{"compound": "protolysis reaction YCl3(g) + HN(CH3)2(g) → Y(N(CH3)2)Cl2(g) + HCl(g)", "method": "ωB97X-D3(BJ)", "Y–Cl interatomic distance for the bond that reacts in the first reactant [Å]": 2.43, "Mayer bond order of the reacting Y-Cl bond in the first reactant": 1.02, "Y partial charge in the first reactant (Hirshfeld scheme) [e]": 0.87, "length of the hydrogen–nitrogen bond that reacts in the second reactant [Å]": 1.01, "Mayer bond order of the reacting H-N bond in the second reactant": 0.98}